compound	space group	functional	N(E_F) [per eV per atom]
ZnInP	R-3m	DFT (r2SCAN)	0.19